rhombohedral Cs₂KBiF₆ (space group R3̄), element: F, temperature: 800, vacancies: 0 by PET-MAD, by classical dynamics (remark: an upper limit) -> log10 of the F tracer diffusivity D* (or its upper limit) from 800 K MD simulations of the pristine crystal with a universal ML force field -8.35 cm²/s, log10 of the F-ion conductivity (or its upper bound) at 800 K in the defect-free crystal from MD with a universal machine-learning potential -3.58 S/cm
ScZrF$_{7}$ (space group P2$_{1}$2$_{1}$2, no. 18), element: F, temperature: 800, vacancies: 0 by PET-MAD, by classical dynamics (remark: an upper limit, from simulated cells that differ widely) -> log10 of the F tracer diffusivity D* (or its upper limit) from 800 K MD simulations of the pristine crystal with a universal ML force field -5.79 cm²/s, log10 of the F-ion conductivity (or its upper bound) at 800 K in the defect-free crystal from MD with a universal machine-learning potential -0.85 S/cm
LaPaF$_{8}$ (space group P422, no. 89), element: F, temperature: 800, vacancies: 0 by PET-MAD, by classical dynamics (remark: an upper limit) -> log10 of the F tracer diffusivity D* (or its upper limit) from 800 K MD simulations of the pristine crystal with a universal ML force field -7.80 cm²/s, log10 of the F-ion conductivity (or its upper bound) at 800 K in the defect-free crystal from MD with a universal machine-learning potential -2.69 S/cm
KPbF$_{3}$ (space group R3c, no. 161), element: F, temperature: 800, vacancies: 0 by PET-MAD, by classical dynamics -> log10 of the F tracer diffusivity D* (or its upper limit) from 800 K MD simulations of the pristine crystal with a universal ML force field -4.91 cm²/s, log10 of the F-ion conductivity (or its upper bound) at 800 K in the defect-free crystal from MD with a universal machine-learning potential -0.08 S/cm, F diffusion activation energy E$_{a}$ (defect-free crystal, universal MLIP MD) 0.22 eV
CsPb$_{5}$F$_{11}$ (space group Cm, no. 8), element: F, temperature: 800, vacancies: 0 by PET-MAD, by classical dynamics -> log10 of the F tracer diffusivity D* (or its upper limit) from 800 K MD simulations of the pristine crystal with a universal ML force field -4.70 cm²/s, log10 of the F-ion conductivity (or its upper bound) at 800 K in the defect-free crystal from MD with a universal machine-learning potential 0.35 S/cm, F diffusion activation energy E$_{a}$ (defect-free crystal, universal MLIP MD) 0.25 eV